Calculated properties

formula	space group	case	theory	result
Pb6SeTe5	C2/m	-1.2% biaxial strain in the (100) plane	GGA-PBE	unit cell dimension a 24.11 Å; b-axis lattice constant 4.537 Å; unit cell dimension c 7.874 Å; D<sub>calc</sub> 7.988 g/cm3; nearest-neighbor distance averaged over all atoms 3.204 Å; shortest center-to-vertex distance in the Te coordination polyhedron 3.236 Å
ordered Al<sub>0.75</sub>Ga<sub>0.25</sub>Sb	P-43m	at 3 gigapascals	GGA-PBE	unit cell dimension a 6.115 Å; D<sub>calc</sub> 4.630 g/cm3; nearest-neighbor distance averaged over all atoms 2.647 Å; shortest center-to-vertex distance in the Sb coordination polyhedron 2.646 Å; longest Sb bond length in the first coordination shell 2.649 Å; volumetric strain -5.319 %